Computed values

r2SCAN+SOC gives Sb replacing Ag (Sb(Ag)) in chalcopyrite AgInTe2 (on 1 of 8 sublattice sites) (remark: doubtful: it includes the strain energy of another functional's geometry) a substitution energy of 2.8 eV.

HISS gives PtTiNb2S8 in P3m1 an electronic DOS in a window of about ±0.4 eV centered on the Fermi energy of 0.291 states/eV per atom.

PBEsol gives the neutral In vacancy (V(In)) (site 1 of 2) in In2Ga5P4As3 in Cm, no. 8 (relative to the pure elements, supercell of 28 atoms) an energy of formation of 3.4 eV.

r2SCAN+rVV10 predicts that Mo replacing Ti (Mo(Ti)) in L21 TiCo2Al (on 1 of 8 sublattice sites) has a substitution energy of 1.3 eV.

PBEsol gives FeCo2Ni in P4mm a total magnetic moment per atom of 1.6 μB/atom.

r2SCAN+rVV10 gives a Sc5ZrRh6(010) slab in Cmmm, no. 65 (13.5 Å thin film) a work function of 4.0 eV.

HSE06 gives Sb replacing Si (Sb(Si)) in La2Cr2CSi2 in I4/mmm, no. 139 (10% Sb doping) an electronic DOS in a window of about ±0.4 eV centered on the Fermi energy of 0.408 states/eV per atom.

r2SCAN+SOC predicts that ScGe in I4_1/amd, no. 141 (remark: doubtful: it includes the strain energy of another functional's geometry) has a formation energy per atom of -0.9 eV atom⁻¹.

HISS predicts that dittmarite-type KH2NiPO5 has a largest atomic spin magnetic moment of 1.787 μ_B.

WC predicts that a (11-20) film of Ga4BP4Sb (about 8 Å thick (on the ordered crystal's own axes)) has an electron affinity χ of 4.3 eV.

PBEsol predicts that PdPt3O2Cl4 in C2/m, no. 12 has an electron effective mass m* of 1.15 m₀.

PBEsol gives the (11-20) surface of CsIF6 in R-3 (12.2 Å film) an ionization potential (IP) of 7.6 eV.